PBEsol gives Ge1 O4 Ti1 [I4̄m2] (ε_biax = -3.6% in the (110) plane) a V/N of 11 A^3/atom. r2SCAN+rVV10 gives ZrMoTe4 [Pmmn] (remark: without LO-TO splitting) a highest optical phonon frequency at Γ of 243 cm^-1. PET-MAD-S 1.6 (machine-learned potential) gives Be1 Ge1 Na2 S1 Se3 [P1] a formation energy per atom of -0.9 eV per atom. PBEsol predicts that B2 Nb4 Se1 Sn1 [P6̄m2] (using the Nb₄B₂SnS cell parameters) has a wavenumber of the lowest-lying optical phonon at the Brillouin zone centre (negative if imaginary) of 99.11 cm^-1. LDA gives Al4 As5 Ga2 Sb1 [R3] a CBM effective mass of 0.08 m₀. vdW-DF-cx gives Ga1 Hg1 I1 [P3m1] a formation energy per atom of -0.3 eV per atom. LAK predicts that Au1 Ta5 [P2/m] has a D(E) averaged from about 0.4 eV below to about 0.4 eV above EF of 0.864 states/eV per atom. SCAN+rVV10 predicts that Ga1 Mo1 Ti2 [P4/mmm] has a formation energy per atom of -0.5 eV per atom. r2SCAN+rVV10 gives Sn4S5O [Cm] a calculated VBM–CBM gap of 1.3 eV. r2SCAN+rVV10 predicts that Hf2 S3 Se3 Sn1 [R3] has a density ρ of 6.103 g/cm3, an average nearest-neighbor distance ⟨dNN⟩ of 2.580 angstrom, a length of lattice vector a of 6.442 angstrom, a c of 18.37 angstrom and a mean bond length between the Sn site and its 6 nearest neighbours of 2.647 angstrom. GW (G₀W₀@HSE06) predicts that Ir1 Si1 Ta1 [F4̄3m] (ε_biax = -2.25% in the (001) plane) has a calculated VBM–CBM gap of 1.0 eV. MS2 predicts that Fe5In [P-3m1] has a D(E) averaged from about 0.2 eV below to about 0.2 eV above EF of 0.553 states/eV per atom, a spin polarization near the Fermi level of -16.92 % and a highest spin magnetic moment among all atomic sites of 2.683 Bohr magnetons.